Calculated properties

Compound, Space group, Case, Functional, Remark, Result
monoclinic BaBiO3, C2/m, electrons, r²SCAN with spin–orbit coupling, "The undoped crystal's own electrons and holes change the coefficient by 10 μV/K or more up to 10¹⁸ per cm³ at 300 K, up to 10¹⁹ at 600 K and up to 10²⁰ at 900 K, and the second set's often at heavier doping and lower temperature too. Those values hang on the gap, and on giving electrons and holes the same relaxation time. r2SCAN usually makes a gap too narrow. HSE06 gives these bands a gap of 0.59 eV", Seebeck coefficient at 900 K (doping 1e+18 per cm³) -61 μV/K; Seebeck coefficient at 900 K (doping 1e+19 per cm³) -89 μV/K; Seebeck coefficient at 900 K (doping 1e+20 per cm³) -166 μV/K; Seebeck coefficient at 900 K (doping 1e+21 per cm³) -70 μV/K
Ru3Ba6O14, P3, -, r²SCAN, -, mean on site force constant (Ba) 98 N/m; mean on site force constant (Ru) 535 N/m; mean on site force constant (O) 155 N/m